Si4C3Ge in Pmm2, at 6 GPa / LDA / density of electronic states g(E) within roughly 0.2 eV on either side of the Fermi level 0.099 states/eV per atom
Ta2Nb2CN in P3m1 / optB86b-vdW / density of electronic states g(E) within roughly 0.2 eV on either side of the Fermi level 0.393 states/eV per atom
Ti4Fe in I4/m, at 3 GPa / PBEsol / density of electronic states g(E) within roughly 0.2 eV on either side of the Fermi level 1.268 states/eV per atom
ZrY3N4 in Cmmm / PBEsol / density of electronic states g(E) within roughly 0.2 eV on either side of the Fermi level 0.145 states/eV per atom
Ni2Ta5 in I4/mmm / HSE06 / density of electronic states g(E) within roughly 0.2 eV on either side of the Fermi level 0.736 states/eV per atom
LaPtAs in I41md, +3% biaxial strain in the (110) plane / LDA+SOC / density of electronic states g(E) within roughly 0.2 eV on either side of the Fermi level 0.506 states/eV per atom
Al3CuRu2 in Cmmm / r2SCAN / density of electronic states g(E) within roughly 0.2 eV on either side of the Fermi level 0.298 states/eV per atom
Ag3Sc2 in I4/mmm, at 5 GPa / optB88-vdW / density of electronic states g(E) within roughly 0.2 eV on either side of the Fermi level 0.702 states/eV per atom
CrV3 in Immm / MS-PBEl / density of electronic states g(E) within roughly 0.2 eV on either side of the Fermi level 1.227 states/eV per atom / average Fermi velocity 3.265 10⁵ m/s
Zr2YN3 in P-3m1 / optB86b-vdW+U / density of electronic states g(E) within roughly 0.2 eV on either side of the Fermi level 0.272 states/eV per atom
Au2SiSb in R-3m / optB88-vdW / density of electronic states g(E) within roughly 0.2 eV on either side of the Fermi level 0.411 states/eV per atom / average Fermi velocity 10.37 10⁵ m/s
CuAuHf in P4/nmm / PBEsol / density of electronic states g(E) within roughly 0.2 eV on either side of the Fermi level 0.472 states/eV per atom / elastic stiffness constant C11 170.2 GPa / elastic stiffness constant C12 171.1 GPa / elastic stiffness constant C13 127.6 GPa / elastic stiffness constant C33 261.1 GPa / elastic stiffness constant C44 52.63 GPa